According to r2SCAN meta-GGA, Nb1 O8 Se2 Y1 (110) (#64) (3 O termination above 3 O and OSe, from the bulk band edges) has a CBM depth below vacuum of 4.56 eV. According to r2SCAN meta-GGA, a self-trapped hole polaron in O6 Sb2 W1 (#2) has an E_trap of 0.35 eV, a trap level above the valence band edge of 1.20 eV and a distortion energy E_dist of 0.85 eV.